[HSE06] (SbxIn1−x)2S3 (x = 0.75) [Pnma], disordered solid solution (remark: The cell didn't keep the structure that is given, since its atoms moved up to 1.0 Å from their sites, the atoms of one kind of site moved 0.91 Å together and it was strained by 12%, so its values are those of a distorted form): computed energy gap = 1.87 eV
[HSE06] Ni0.75Ge0.25O [Fm-3m], random alloy (remark: The cell didn't keep the structure that is given, since its atoms moved up to 1.4 Å from their sites and it was strained by 12%, so its values are those of a distorted form): computed energy gap = 1.24 eV
[HSE06] GeSe0.5S1.5 [I-42d], random alloy: computed energy gap = 2.98 eV
[HSE06] GdTi0.625Al0.375O3 [Pnma], random alloy: computed energy gap = 2.24 eV
[r2SCAN+rVV10] NpHgCl5 [P-1]: computed energy gap = 1.42 eV
[HSE06] Sr3VPO8 [R-3m], disordered solid solution: computed energy gap = 5.39 eV
[HSE06] BaMo0.65W0.35O4 [I41/a], random alloy: computed energy gap = 5.65 eV
[r2SCAN+rVV10] HgBa2 [I4/mmm]: computed energy gap = 0.00 eV